| Compound | Case | Theory | Remark | Result |
|---|---|---|---|---|
| wurtzite aluminum nitride | (Li_Al–Sc_Al) defect complex, charge 0, spin 1, about Cs symmetry, nucleus: Sc with 5 N at 2.02 to 2.88 Å, part of the defect, 4.42 Å from the atom with the most spin | hybrid DFT (HSE06) | not checked against measurements | nuclear quadrupole coupling constant of ⁴⁵Sc -16.6 MHz; quadrupolar asymmetry parameter ηQ 0.48 |
| baddeleyite-type hafnium oxide | (Sc_Hf–Y_Hf) defect complex, charge -1, spin 1/2, about C1 symmetry, nucleus: Sc with 7 O at 2.06 to 2.26 Å, part of the defect, 2.15 Å from the atom with the most spin | DD-PBE0 on HSE06 geometries | not checked against measurements; this charge is never the stable one | nuclear quadrupole coupling constant of ⁴⁵Sc 7.81 MHz |